DFT results

At the OFR2 level, SbS (No. 164) shows a theoretical energy band gap of 0.0 eV. According to GAM, ordered In0.8Ga0.2P0.8Sb0.2 (No. 44) has a Θ_D (elastic) of 285.8 K. At the BEEF-vdW level, ordered Ga0.25Al0.75P0.5As0.5 (No. 38) shows an average volume per atom of 22 Å^3/atom. At the DFT-HSE06 level, β-uranium disilicide (No. 191) shows an electronic density of states near the Fermi level (within about 0.2 eV) of 0.490 states/eV per atom, a spin polarization ratio near the Fermi energy of -12.84 % and a largest local magnetic moment (spin contribution) of 2.207 μB. At the DFT-PBEsol level, Gd3S2F4 (No. 139) shows an electronic density of states near the Fermi level (within about 0.2 eV) of 2.530 states/eV per atom, a spin polarization ratio near the Fermi energy of -97.81 % and a largest local magnetic moment (spin contribution) of 6.760 μB. At the DFT-HSE06 level, Al2Ga2S5Se (C2) (+0.75% biaxial strain in the (001) plane) shows an effective mass of electrons of 0.47 m₀. According to DFT-PBEsol, Nb2Co3NiSi4 (No. 115) has a theoretical energy band gap of 0.0 eV. At the mBJ level, Ga2Te5 (I4/m) (+3% uniaxial strain along [100]) (remark: doubtful) shows an orientationally averaged effective hole mass (harmonic average) of 0.531 m₀.